We ran PBE+D3(BJ) on AuBSe2 (P3m1, #156) (-3% (0001) biaxial strain) and found that its (0001) out-of-plane strain is 0.837 %.